{"compound": "CaMnO7P2", "space_group": "P-1, no. 2", "method": "PBE+U", "highest spin moment of any atom [μB]": 4.670}
{"compound": "V3AlO6", "space_group": "R3", "method": "PW91", "highest spin moment of any atom [μB]": 1.313}
{"compound": "layered perovskite F4K2Ni", "method": "DFT-PBEsol", "highest spin moment of any atom [μB]": 1.572, "experiment": "ordered moment 2 μB (F4K2Ni type, for Ni)"}
{"compound": "CrNaSe2", "space_group": "R-3m, no. 166", "method": "DFT-PBEsol", "highest spin moment of any atom [μB]": 2.794, "experiment": "ordered moment 2.3 μB (for Cr, neutron diffraction)"}
{"compound": "Li12Mn4SO11", "space_group": "Amm2", "method": "B3LYP", "remark": "not the ground state", "highest spin moment of any atom [μB]": 3.644}
{"compound": "Cd3Gd10Rh", "space_group": "P63/mmc, no. 194", "method": "PBE+U", "highest spin moment of any atom [μB]": 7.110}
{"compound": "CdMnS2", "space_group": "Cm, no. 8", "system": "-2.4% strain along the [010] axis, no transverse cell relaxation", "method": "DFT-PBEsol", "highest spin moment of any atom [μB]": 4.046, "strain energy Es [meV per atom]": 3.614, "uniaxial normal stress (compression negative) [GPa]": -2.056}
{"compound": "CdMnSe2", "space_group": "C2/m, no. 12", "system": "(010)-plane biaxial strain: +1%", "method": "LAK", "highest spin moment of any atom [μB]": 4.368}
{"compound": "Cu2F7KNi", "space_group": "C2/c, no. 15", "method": "DFT (r2SCAN)", "highest spin moment of any atom [μB]": 1.780}
{"compound": "Cr4FeMgO8", "space_group": "Imm2, no. 44", "method": "PBE+U", "highest spin moment of any atom [μB]": 3.710}
{"compound": "As2CrNaO7", "space_group": "P21, no. 4", "method": "PBE+U", "highest spin moment of any atom [μB]": 2.930}
{"compound": "Co4GeO8V", "space_group": "P1, no. 1", "method": "PBE+U", "highest spin moment of any atom [μB]": 2.710}
{"compound": "CoFe2O4", "space_group": "Fd-3m", "system": "-3% biaxial strain in the (001) plane", "method": "PBE+U", "highest spin moment of any atom [μB]": 4.331}
{"compound": "FeTe", "system": "2D sheet", "method": "hybrid DFT (HSE06)", "highest spin moment of any atom [μB]": 2.932}
{"compound": "NaO2Ru", "space_group": "R-3m, no. 166", "method": "RPBE", "highest spin moment of any atom [μB]": 0.842}
{"compound": "CoCu2S4Si", "space_group": "I-42m, no. 121", "method": "HSEsol", "highest spin moment of any atom [μB]": 2.508}
{"compound": "MgMn2Se3", "space_group": "Cmcm, no. 63", "method": "BLYP", "highest spin moment of any atom [μB]": 4.092}
{"compound": "Mn4O3S3", "space_group": "R32", "system": "+1.5% biaxial strain in the (0001) plane", "method": "HSEsol", "highest spin moment of any atom [μB]": 4.448}
{"compound": "FeGaO3", "space_group": "R32", "system": "at 4 GPa", "method": "DFT-PBEsol", "highest spin moment of any atom [μB]": 3.376, "experiment": "FeGaO3 (Pc2_1n, Pna21) at ambient pressure: ordered moment 4.5 μB (for Fe, Fe2 site)"}
{"compound": "Ba2Ge5Ni4", "space_group": "Cmcm, no. 63", "method": "DFT-PBE", "highest spin moment of any atom [μB]": 0.000}
{"compound": "K6MnSe4", "space_group": "P63mc, no. 186", "system": "alternating spin-up and spin-down (0001) planes", "method": "DFT-PBEsol", "highest spin moment of any atom [μB]": 4.146, "E − EFM (FM-initialized reference) [meV per Mn atom]": -3.12}
{"compound": "NiO", "space_group": "Fm-3m", "method": "LAK", "remark": "not the ground state", "highest spin moment of any atom [μB]": 1.716, "experiment": "ordered moment 2 μB (rock salt, for Ni)"}
{"compound": "HgMn2Te3", "space_group": "Imm2, no. 44", "method": "DFT-PBE", "remark": "not the ground state", "highest spin moment of any atom [μB]": 4.285}
{"compound": "Bi2Cr4O11", "space_group": "C2/m", "method": "PBE+U", "highest spin moment of any atom [μB]": 2.460}